Computed values

Sr4PbS5 [I4/m, #87] by DFT-PBEsol → heat of formation -1.9 eV per atom
YMn2Al2C [P4/mmm], neutral Al vacancy, 24-atom cell, from the pure elements by DFT-HSE06 (remark: doubtful: it includes the strain energy of another functional's geometry) → formation energy E_f -0.8 eV